{"formula": "reaction CH3CH(CH3)OH* → CH3CH(CH3)O* + H* on Ru(0001) precovered with 1.3 DMBD per nm²", "case": "1.59 nm² cell, dmbd: 2,3-dimethylbutadiene", "xc": "r²SCAN+rVV10//rev-vdW-DF2", "remark": "the same calculation in rev-vdW-DF2 missed its lab check on clean surfaces' barriers; any barrier to entering the layer is left out", "apparent activation energy relative to the gas-phase reactant [eV]": -0.39}